First-principles data

A vacancy of Si next to interstitial H in α-quartz SiO2 (P3221) (charge +1, spin 1, about C1 symmetry, nucleus: H with 1 O at 0.96 Å, part of the defect, 2.85 Å from the atom with the most spin) was studied in r2SCAN on HSE06 geometries, where its isotropic ¹H hyperfine coupling a equals -0.14 MHz, its axial ¹H hyperfine coupling b (A∥ = a + 2b) equals 3.83 MHz and its net spin on the atom (in its Voronoi cell) equals 0.004 electrons.